Simulation summary

GaAl$_3$Bi$_4$O$_{12}$ (#3) was studied in SevenNet-0 (machine-learned potential), where its Voigt–Reuss–Hill shear modulus equals 38.34 GPa, its VRH Young's modulus equals 99.52 GPa, its ω$_{max}$(Γ) of the simulation cell equals 763.2 cm-1, its mixing enthalpy with respect to Pcca BiGaO$_3$ and Pcca BiAlO$_3$ equals 2.906 meV/atom, its polycrystalline Poisson's ratio ν (Hill average) equals 0.298 and its longitudinal sound speed in the polycrystalline material equals 4.369 km/s.
The Ca$_{Ba}$ defect in Ti$_3$SrBa$_2$O$_9$ (#8) (site fraction 1/4) was studied in DD-RSH-CAM, where its theoretical largest energy gap near the Fermi level equals 4.371 eV and its theoretical HOMO-LUMO energy gap ΔE$_{HL}$ equals 4.371 eV.
Within DFT-HSE06, the Ca$_3$Sr$_2$Ba$_4$(100) surface (#12) (9.4 Å thick) is found to have a theoretical band-gap energy of 0.00 eV.
Within DFT-PBEsol, ZnCu$_6$Pt$_5$ (#71) is found to have a ΔE$_f$ of -0.18 eV/atom.
Bi substituting for P in BeGePAs (I212121) (1 in 16) was studied in r2SCAN+D3(BJ)-ATM, where its substitution energy equals 1.66 eV.
GaCdPd$_6$ (#187) was studied in DFT-PBEsol, where its mass density equals 11.38 g/cm³, its average nearest-neighbor distance equals 2.750 Å, its a-axis length equals 5.553 Å, its unit-cell edge length c equals 4.484 Å, its average distance between Cd and its 12 nearest neighbours equals 2.771 Å and its average distance between Ga and its 12 nearest neighbours equals 2.762 Å.
Within DFT-r2SCAN, the W$_{Ti}$ defect in Sn$_3$Ir$_2$Ti$_3$ (#189) (site fraction 1/9) is found to have an a-axis length of 7.455 Å, a unit-cell edge length c of 2.951 Å, a ⟨d⟩ from the doped site to its 12 NNs of 2.885 Å and a lattice volume change on a per-atom basis of -0.207 %.
A neutral C vacancy in Hf8C2N3 (C2/m) (26-atom cell) was studied in r2SCAN+SOC, where its density of states N(E) averaged over approximately E$_F$ ± 0.4 eV equals 0.445 states/eV per atom.